DFT results

Q: What does r2SCAN+rVV10 give for the yttrium indium selenide YInSe3 (Cmc2_1, No. 36)?
A: The modulus of rigidity is 14 GPa and the Young's modulus E is 36 GPa.

Task: estimate the DFT (r2SCAN) result for the Ni-Ir compound Ni3Ir2 (R-3m, No. 166).
Answer: magnetization M 0.72 μB/atom